Computed values

Calculations on an O atom (neighbours Ga at 1.91 Å (which has 5 O), Zn at 1.94 Å (3 O), In at 2.12 Å (5 O); 2.93 Å from the defect) at an O vacancy (charge +1; the missing O was bonded to 1 In, 1 Ga and 2 Zn; nearest metals Ga at 1.6 Å, In at 2.1 Å, Zn at 2.5 Å, Zn at 2.5 Å and Zn at 3.7 Å) in amorphous InGaZnO4 (cooled at 3 K/ps) with HSE06 on r²SCAN geometries (remark: not checked against measurements; a learned potential made the glass; this form is never the stable one in HSE06) yield an isotropic ¹⁷O hyperfine constant a$_{iso}$ of -42.6 MHz, a smallest-magnitude principal value of the ¹⁷O hyperfine tensor of -29.5 MHz, a ¹⁷O hyperfine tensor eigenvalue of second-largest magnitude of -30.2 MHz and a ¹⁷O HFC tensor principal value of greatest magnitude of -68.1 MHz.